Simulation summary

According to DFT-LDA, the (111) surface of Ru2P in Fm-3m (12.7 Å film) has a DOS near E_F (about ±0.2 eV) of 1.292 states/eV per atom.
At the DFT (PBEsol) level, a (010) slab of TiNbMo2 in Imm2, orthorhombic (thickness t = 6.6 Å) shows a DOS near E_F (about ±0.2 eV) of 1.319 states/eV per atom.
At the r2SCAN meta-GGA level, the (0001) surface of LiZn3 in P63/mmc (8.7 Å film) shows a DOS near E_F (about ±0.2 eV) of 0.290 states/eV per atom.
According to DFT-LDA, a (111) slab of Pd3Li in Pm-3m, cubic (thickness t = 4.5 Å) has a DOS near E_F (about ±0.2 eV) of 1.097 states/eV per atom.
At the DFT (PBE) level, a (010) slab of B27 TiSi (thickness t = 3.6 Å) shows a DOS near E_F (about ±0.2 eV) of 0.848 states/eV per atom.
According to DFT (PBEsol), the (001) surface of VPtNi in C2/c (4.3 Å film) has a DOS near E_F (about ±0.2 eV) of 0.915 states/eV per atom.
At the DFT (PBE) level, a (311) slab of In in Fm-3m, cubic (thickness t = 10.1 Å) (remark: doubtful) shows a DOS near E_F (about ±0.2 eV) of 0.553 states/eV per atom.
According to DFT (PBE), LaIr2As2 in P4/nmm, tetragonal has a DOS near E_F (about ±0.2 eV) of 0.575 states/eV per atom.
At the DFT (PBE) level, In4AlN2Sb3 in R3m (remark: doubtful) shows a DOS near E_F (about ±0.2 eV) of 0.217 states/eV per atom.
At the DFT (PBE) level, a (010) slab of orthorhombic PtSi in Pnma, orthorhombic (thickness t = 3.6 Å) shows a DOS near E_F (about ±0.2 eV) of 0.603 states/eV per atom.
At the DFT (PBEsol) level, the (101) surface of RuNiSi4 in P4/mmm (9.5 Å film) shows a DOS near E_F (about ±0.2 eV) of 0.520 states/eV per atom.
According to DFT (PBEsol), Li2Mg in Cmcm, orthorhombic has a DOS near E_F (about ±0.2 eV) of 0.489 states/eV per atom.
According to optB88-vdW, a (100) slab of LaSbTe in P4/nmm, tetragonal (thickness t = 10.9 Å) has a DOS near E_F (about ±0.2 eV) of 0.449 states/eV per atom.
According to DFT-LDA, TiNb2CN2 in Imm2, orthorhombic has a DOS near E_F (about ±0.2 eV) of 0.350 states/eV per atom.
At the DFT-LDA level, D022-TiGa3 shows a DOS near E_F (about ±0.2 eV) of 0.367 states/eV per atom and a mean magnitude of the group velocity on the Fermi surface of 5.419 10⁵ m/s.
According to DFT-LDA, the (110) surface of MgCuSn in F-43m (4.4 Å film) (remark: doubtful) has a DOS near E_F (about ±0.2 eV) of 0.526 states/eV per atom.
At the DFT (PBE) level, Fe2Co in Fmmm, orthorhombic shows a DOS near E_F (about ±0.2 eV) of 0.664 states/eV per atom, a mean magnitude of the group velocity on the Fermi surface of 3.873 10⁵ m/s, a DOS spin polarization near E_F of -41.34 % and a largest on-site spin moment of 2.534 μ_B.
At the DFT-LDA level, Cs2ZrPAs in Immm, orthorhombic shows a DOS near E_F (about ±0.2 eV) of 1.126 states/eV per atom.
At the r2SCAN meta-GGA level, a (110) slab of CsCl-type LuAu (thickness t = 5.0 Å) shows a DOS near E_F (about ±0.2 eV) of 0.645 states/eV per atom.
According to optB88-vdW, a (10-11) slab of hexagonal close-packed Rh (thickness t = 10.3 Å) has a DOS near E_F (about ±0.2 eV) of 1.740 states/eV per atom.
According to DFT (PBEsol), a (001)-oriented film of MoNi (approximately 11 Å in thickness, {001}-oriented in the parent tetragonal frame, tungsten in place of the outermost molybdenum) has a DOS near E_F (about ±0.2 eV) of 1.546 states/eV per atom and a largest on-site spin moment of 0.001 μ_B.
According to optB86b-vdW, a (001) slab of pyrite-type SiP2 (thickness t = 8.5 Å) has a DOS near E_F (about ±0.2 eV) of 0.082 states/eV per atom.
At the PBE+D3(BJ) level, a nanosheet of SnCuO2 in P4mm, tetragonal (1L) shows a DOS near E_F (about ±0.2 eV) of 0.232 states/eV per atom.
At the DFT-LDA level, a nanosheet of TiSnSe4 in C2/m, monoclinic (2-layer) shows a DOS near E_F (about ±0.2 eV) of 0.236 states/eV per atom.
At the DFT (PBEsol) level, the (010) surface of TaVH in Cm (8.0 Å film) shows a DOS near E_F (about ±0.2 eV) of 0.839 states/eV per atom.
According to DFT (PBEsol), a (11-20) slab of BaSi2 in P6/mmm, hexagonal (thickness t = 4.1 Å) has a DOS near E_F (about ±0.2 eV) of 0.474 states/eV per atom.
At the DFT (PBE) level, a (010) slab of W2Mo in Fmmm, orthorhombic (thickness t = 8.9 Å) shows a DOS near E_F (about ±0.2 eV) of 0.839 states/eV per atom.
According to DFT (PBE), a (10-10) slab of dhcp Al (thickness t = 9.9 Å) has a DOS near E_F (about ±0.2 eV) of 0.437 states/eV per atom.
According to DFT (PBE), the (001) surface of alpha-Sr2VO4 in I4/mmm (6.3 Å film) has a DOS near E_F (about ±0.2 eV) of 0.390 states/eV per atom, a DOS spin polarization near E_F of 84.08 % and a largest on-site spin moment of 0.558 μ_B.
According to r2SCAN+D3(BJ)+SOC, a (11-20) slab of Ba2N in R-3m, rhombohedral (thickness t = 4.0 Å) (remark: doubtful) has a DOS near E_F (about ±0.2 eV) of 0.438 states/eV per atom.
At the DFT (PBE) level, a (11-20) slab of WC-type NbN in P-6m2, hexagonal (thickness t = 5.9 Å) shows a DOS near E_F (about ±0.2 eV) of 0.602 states/eV per atom.
At the r2SCAN meta-GGA level, NiCoO2 in R-3m, rhombohedral (remark: doubtful) shows a DOS near E_F (about ±0.2 eV) of 0.201 states/eV per atom.